compound, space group, method, E_f [eV per atom]
Ba₂Au₆GeSb, C2/m, DFT (r2SCAN), -0.50
Ce₂Ni₃Si₅, Ibam, DFT (r2SCAN), -0.78
RbTl₂I₃, I4/mmm, r2SCAN+rVV10, -1.03
KNa₄H₅, C2/m, DFT (r2SCAN), -0.26
La4Pt3Ag, Pmm2, DFT (r2SCAN), -1.02
C15H15NO8, P-1, r2SCAN+rVV10, -0.33
Ta₂NbIn, P4/mmm, DFT (r2SCAN), -0.02
Sc₇SnS₅, Cmcm, DFT (r2SCAN), -1.77
KCuUSe₄, P2₁/m, r2SCAN+rVV10, -1.08
NaYBr₄, P2/m, r2SCAN+rVV10, -2.00
Na₅SbS₄Cl₂, Amm2, r2SCAN+rVV10, -1.31
KWSbO₆, Ima2, DFT (r2SCAN), -2.07